harmonic transition-state theory on r2SCAN+rVV10//rev-vdW-DF2 predicts that cleavage of fluorine from surface-bound CH3F, with CH3 and F both staying adsorbed, on Mo5Si3(110) terminated by silicon (remark: the same calculation in rev-vdW-DF2 missed its lab check on barriers; a structure isn't fully relaxed) has a 200 °C forward rate constant, log10(k/s⁻¹) of 6.9, a 300 °C forward rate constant, log10(k/s⁻¹) of 7.9, a 400 °C forward rate constant, log10(k/s⁻¹) of 8.5, a log10 of the reverse rate coefficient in s⁻¹ per surface site at 300 °C, for unit coverages of the reacting species of -8.7 and a log10 of the reactive sticking coefficient at 300 °C of -4.1.

PBEsol on r2SCAN geometries predicts that tin diffusion by exchange with a vacancy in cubic C1 Nb1 (space group Fm-3m, #225) (on C's site, paired with a vacancy of C) (remark: not checked against measurements; the ideal crystal is unstable in this method; activation energies built on it missed their lab check) has a 3D migration barrier of 2.79 eV and a highest transition-state energy among the impurity hops, referenced to the ground-state impurity–vacancy complex of 2.56 eV.

DFT (r2SCAN) predicts that a regular bond between Hf and O near the interface of monoclinic HfO2(001) on non-crystalline SiO2 (0.1 Å into the monoclinic HfO2 from interface 2, total charge 0, reaction: among the atoms of Hf-O + H2, a step that breaks Si-O and H-H and forms Si-H, Si-O and O-H) (remark: one path at one site in one model; a more direct path may be much lower; not checked against measurements) has a saddle-point energy relative to the neutral site and H2 at infinite separation of 2.21 eV.

LAK with a full core hole on r2SCAN geometries predicts that an O atom (of a hydroxyl; neighbours Zn at 2.01 Å (which has 4 O), Zn at 2.10 Å (4 O), In at 2.15 Å (5 O); H at 0.997 Å; 1.0 Å from the defect) at interstitial H (charge +1; as a hydroxyl; nearest metals Zn at 2.4 Å, Zn at 2.4 Å, Zn at 2.5 Å, Zn at 2.6 Å and Zn at 2.7 Å) in amorphous In-Zn mixed oxide with a molar In-to-Zn ratio of 1:5 (remark: such values missed their lab check; a learned potential made the glass; includes a lasting rearrangement of the glass) has an O K-edge XAS onset shift vs. the same atom in the defect-free structure of 2.10 eV and a shift of the intensity-weighted mean energy of the O K-edge absorption vs. the same atom with the defect absent of 1.42 eV.

hybrid DFT (HSE06) predicts that the (Hf(Al)–C(N)) defect complex in wurtzite AlN (space group P6_3mc, #186) (charge +1, spin 1/2, about C3v symmetry, nucleus: Al with 3 N at 1.87 to 1.89 Å and 1 C at 1.97 Å, 1.97 Å from the atom with the most spin, mean of 3 alike) (remark: the isotropic part lacks core polarization) has an aluminum-27 A-tensor principal value closest to zero of -19.9 MHz, an intermediate-magnitude principal value of the ²⁷Al hyperfine tensor of -24.9 MHz and a largest-magnitude principal value of the ²⁷Al hyperfine tensor of -25.9 MHz.

RPBE//rev-vdW-DF2 predicts that the reaction TiCpCl2* → TiCl2* + (Cp)* on Si/Ti-terminated Ti5Si3(0001) (remark: this method puts whole depositions too far uphill; the program warned about an electronic state; an adsorbate's ring lies on the surface, and has nearly left its metal) has a reaction energy at infinite separation of the adsorbed species of 0.03 eV.

rev-vdW-DF2 predicts that interstitial O in the subsurface of Si/Ti-terminated TiSi(210) (axes b < c < a, the most weakly bound atom of an adsorbed layer of 5.1 O atoms/nm² (5 per cell), with the others left on the surface, most stable site 2.15 to 4.3 Å deep) has an O vib. freq. (fixed host, min. of 3 modes) of 324 1/cm, an O vib. freq. (fixed host, 2nd highest of 3 modes) of 357 1/cm and a largest of the three oxygen vibration frequencies in the rigid-lattice approximation of 542 1/cm.

r2SCAN ΔSCF on r2SCAN+rVV10 geometries gives a Cl atom (in Cl4Ta; bonded to Ta; one of 2 alike) of the adsorbed product of the step O-H* + TaCl5 → O-TaCl4* + HCl on hydroxylated m-HfO2(-111) slab with 2.3 singly coordinated and 2.3 bridge-bonded OH groups per nm² of surface (coverage 0.76 per nm²) (remark: not checked against measurements; the product may have lower forms) a core-level Cl 2p3/2 binding-energy shift relative to Cl bonded to Ta in gaseous TaCl5, a mean over 5 such atoms of -2.34 eV, an initial-state Cl 2p3/2 core-level shift vs. Cl bonded to Ta in gas-phase TaCl5, averaged over 5 such atoms of -1.41 eV and a ΔBE_final(Cl 2p3/2) vs. Cl bonded to Ta in gas-phase TaCl5, averaged over 5 atoms of this kind of -0.93 eV.